gaseous Cu(acac)(NCMe), name: (acetonitrile)(acetylacetonato)copper
functional: ωB97M-V//ωB97X-D3(BJ)
remark: not checked against measurements
anion vertical detachment energy (after anion rearrangement): 1.95 eV

reaction Ni(tmeda)Cl2* + SiCl3* → Ni(tmeda)Cl* + SiCl4* on Ni/Si-terminated NiSi(010) (axes b < a < c), tmeda: tetramethylethylenediamine
functional: harmonic transition-state theory on RPBE//rev-vdW-DF2
remark: may include a sideways shift of the top layer, which this method favours
log10 k_fwd (s⁻¹ per site, unit coverages) at 200 °C: -5.9
log10 k_fwd (s⁻¹ per site, unit coverages) at 300 °C: -2.6
log10 k_fwd (s⁻¹ per site, unit coverages) at 400 °C: -0.4
lg(k_rev/s⁻¹) at 300 °C, site-normalised, unit coverages: -2.0

gaseous Mo(OH)4, name: tetrahydroxomolybdenum
functional: G0W0@ωB97X-D3(BJ)//ωB97X-D3(BJ)
remark: not checked against measurements
IE of occupied level 13, numbered from the top with degenerate levels merged: 30.1 eV
IE of occupied level 14, numbered from the top with degenerate levels merged: 30.5 eV

clean (110)-oriented molybdenum surface, one impact of a neutral 50 eV Ar atom, 0 K slab, normal-incidence trajectory whose line lies 0.87 Å from one Mo at the top and 0.84 Å from another Mo 2.1 Å under the top
functional: r²SCAN molecular dynamics
remark: one trajectory, not a mean
maximum depth d_max of Ar below the topmost host atom (negative above it): -0.50 angstrom
r_min(projectile–Mo) over the trajectory: 1.45 angstrom
maximum recoil energy Er,max of Mo slab atoms: 17.50 eV

bare Pt(111), C atom (in C2H6N; bonded to 3 H and N; one of 2 alike) of the adsorbed product of the step Hf(NMe2)4 → Hf(NMe2)3* + NMe2*, coverage 0.94 per nm²
functional: RPBE ΔSCF on r²SCAN+rVV10 geometries
remark: its lab check passed, but had no case like this; the program warned about the relaxation's electronic state; the product may have lower forms
EB(C 1s) (EF = 0, calibrated to one experimental line): 284.85 eV

TiN(100) with Ta in place of one Ti atom 2.2 Å below the surface
functional: rev-vdW-DF2
signed vertical distance of Ta above the clean slab's top atoms: -2.17 angstrom
Ta displacement from the ideal lattice site: 0.03 angstrom
nearest-neighbor Ta–N distance: 2.15 angstrom
nearest-neighbor Ta–Ti distance: 2.94 angstrom
net Bader charge of Ta: 1.83 e
maximum relaxation distance of any host atom: 0.06 angstrom

pseudomorphic Al0.25Ga0.75N on GaN(0001), N atom (bonded to 4 Ga at 1.92 to 1.97 Å; 3.2 Å from the defect's centre; 6.1 Å into the GaN from the interface at the N face (000-1) of GaN) at an N vacancy (charge -1; 6.2 Å into the GaN from the interface at the N face (000-1) of GaN) in a stack
functional: PBEsol ΔSCF on HSE06 geometries
remark: atoms' shifts narrowly missed their lab check; one small model of the interface; the alloy is an ordered stand-in
N 1s core-level shift relative to the mean binding energy inside defect-free GaN: -0.56 eV
initial-state term of the N 1s XPS chemical shift, measured from the mean peak position within the GaN layer of the defect-free model: -0.43 eV
screening contribution to the N 1s core-level shift, referenced to the average inside the GaN without the defect: -0.13 eV

C (space group Fd-3m), Pd on C's site, net spin 2 μB at charge 0 and 3 μB at charge -1
functional: HSE
remark: the spin is unsure
ΔQ (0/-1): 1.07 amu^½ Å
max. atomic displacement, 0/-1: 0.11 angstrom

calcium-doped Hf₀.₅Zr₀.₅O₂ in the polar Pca2_1 phase, Ca on 6.25% of cation sites with compensating V_O on 3.12% of O sites, Hf₁₅Zr₁₅Ca₂O₆₂ SQS (one configuration), (001) film strained biaxially by -2%, collective polarization reversal, anions crossing the cation planes, Pbcm-mediated
functional: HSE06 on r²SCAN+rVV10 geometries
computed band gap (at the transition state): 4.76 eV

monoclinic ZrO2 (space group P21/c), Ge on Zr's site next to Si on Zr's site, charge +1, spin 1/2, about C1 symmetry, nucleus: O with 3 Zr at 2.03 to 2.21 Å, 2.79 Å from the atom with the most spin
functional: DD-PBE0 on HSE06 geometries
¹⁷O isotropic hyperfine coupling constant: -4.21 MHz
anisotropic ¹⁷O hyperfine coupling constant b (A∥ = a + 2b): -4.47 MHz
CQ(¹⁷O): -0.52 MHz
atomic spin population (Voronoi partitioning): 0.025 electrons

Al(CH₃)₃ on the Al-terminated (110) surface of Al₃Ta precovered with 7.2 Br/nm², periodic surface cell of 1.4 square nanometres
functional: rev-vdW-DF2
remark: this method missed its lab check on clean surfaces; the surface itself rearranges; the layer rearranges into a lower form than its reference; the layer has a lower arrangement that the search missed; may include a further rebuilding of the surface
binding energy to the surface (negative if bound): -0.57 eV

p(2×2)-O/Ir(111) (0.25 ML, fcc hollow), C atom (bonded to H, 2 C and Ir; C-C 1.43 to 1.51 Å, C-Ir 2.18 Å; one of 4 alike) of intact adsorbed (1,3-cyclohexadiene)(methylcyclopentadienyl)iridium, adsorbed at an areal density of 0.98/nm²
functional: RPBE ΔSCF on r²SCAN+rVV10 geometries
remark: its lab check passed, but had no case like this; partly dissociated, with a bond stretched by over 18%; a bond of the surface opens
EB(C 1s) (EF = 0, calibrated to one experimental line): 284.14 eV